Simulation summary

Task: estimate the HSE06 result for Y at the La position (YLa) (3-fold site) in LaB2C in No. 166 (1 out of 6).
Answer: ΔE_sub -0.31 eV

Task: estimate the HSE06 result for As substituting for P (9-fold site) in CrNiP in P-62m (1 in 9) (remark: doubtful: it includes the strain energy of another functional's geometry).
Answer: ΔE_sub 0.74 eV

Task: estimate the PET-OMat-S (machine-learned potential) result for As at the Pd position (AsPd) in L12 TiPd3 (1 out of 24).
Answer: ΔE_sub 1.27 eV

Q: What does MACE-MPA-0 (machine-learned potential) give for Mo at the Cr position (MoCr) (site 2 of 4) in Ta3Cr8Ga in No. 156 (1 out of 24)?
A: The ΔE_sub is 0.37 eV.

Q: What does N12 give for Cl at the O position (ClO) (6-fold site) in Ca10Bi4O3 in No. 139 (1 out of 6) (remark: doubtful: it includes the strain energy of another functional's geometry)?
A: The ΔE_sub is 3.81 eV.

Q: What does rMS-RPBEl give for Ir at the Nb position (IrNb) (site 1 of 3) in Nb5Si3 in No. 69 (1 out of 20) (remark: doubtful: it includes the strain energy of another functional's geometry)?
A: The ΔE_sub is 0.34 eV.

Q: What does HSE06 give for Hg substituting for Al (next to 3 P and 1 Si) in AlSiP in P3m1 (1 in 18)?
A: The ΔE_sub is 2.54 eV.

Task: estimate the BEEF-vdW result for W at the vanadium position (W_{V}) in Sc3VRu4 in No. 166 (1 out of 4) (remark: doubtful: it includes the strain energy of another functional's geometry).
Answer: ΔE_sub 0.05 eV

Task: estimate the rev-vdW-DF2 result for Pb at the Ga position (PbGa) (site 1 of 3) in Sr2PtPd3Ga4 in No. 115 (1 out of 16) (remark: doubtful: it includes the strain energy of another functional's geometry).
Answer: ΔE_sub 0.79 eV

Task: estimate the PET-OMat-S (machine-learned potential) result for Fe substituting for Co in PdCoGe in P-62m (1 in 9) (remark: not the ground state).
Answer: ΔE_sub -0.13 eV

Q: What does BEEF-vdW give for Ga at the Zn position (GaZn) in BaMgZn2Al2 in No. 164 (1 out of 8)?
A: The ΔE_sub is -0.20 eV.

Q: What does r²SCAN give for P at the Ge position (PGe) (next to 4 Ge) in GeSi2 in No. 164 (1 out of 16) (remark: doubtful)?
A: The ΔE_sub is 0.43 eV.

Task: estimate the r2SCAN+SOC result for Ag at the Au position (AgAu) (5-fold site) in Ba2Au3CuAs4 in No. 21 (1 out of 9) (remark: doubtful: it includes the strain energy of another functional's geometry).
Answer: ΔE_sub 0.37 eV

Q: What does r²SCAN give for Si at the Al position (SiAl) in GdAlO3 perovskite (1 out of 8) (remark: doubtful: it includes the strain energy of another functional's geometry)?
A: The ΔE_sub is 3.70 eV.

Task: estimate the HSE06 result for Co at the Pd position (CoPd) in CaPd2NiGa4 in No. 166 (1 out of 8).
Answer: ΔE_sub 1.74 eV

Task: estimate the BEEF-vdW result for Pt at the Ag position (PtAg) (next to 3 Ga and 6 Sc) in ScAgGa in No. 157 (1 out of 9).
Answer: ΔE_sub -2.32 eV

Task: estimate the HSE06 result for Au at the Hg position (AuHg) in wurtz-stannite Cu2HgSiS4 (1 out of 4) (remark: doubtful: it includes the strain energy of another functional's geometry).
Answer: ΔE_sub 1.32 eV

Task: estimate the r2SCAN+SOC result for Sr at the Y position (SrY) (next to 1 Ni and 6 Pt) in Y3Pt2Ni in No. 11 (1 out of 12) (remark: doubtful: it includes the strain energy of another functional's geometry).
Answer: ΔE_sub 1.34 eV

Task: estimate the PBEsol result for Hg at the Cd position (HgCd) (site 1 of 6) in ordered CdS0.625Se0.125Te0.25 in No. 25 (1 out of 16).
Answer: ΔE_sub 0.69 eV

Task: estimate the SCAN+rVV10 result for Ta substituting for In (6-fold site) in Ni2In3 in P-3m1 (1 in 18) (remark: doubtful: it includes the strain energy of another functional's geometry).
Answer: ΔE_sub 0.77 eV

Task: estimate the PBEsol result for Sn at the Ga position (SnGa) in Zr2GaSb3 in No. 115 (1 out of 4).
Answer: ΔE_sub 0.35 eV

Q: What does r²SCAN give for Mo at the Al position (MoAl) (next to 6 Al and 6 Co) in Co2Al5 in No. 194 (1 out of 20)?
A: The ΔE_sub is 1.70 eV.

Q: What does rMS-RPBEl give for Fe substituting for Mo in Nb2MoRu in Fm-3m (1 in 8) (remark: doubtful: it includes the strain energy of another functional's geometry)?
A: The ΔE_sub is 0.33 eV.

Q: What does SevenNet-l3i5 (machine-learned potential) give for Zr substituting for Sc in a sheet of ScSe2 (1 in 12)?
A: The ΔE_sub is 0.31 eV.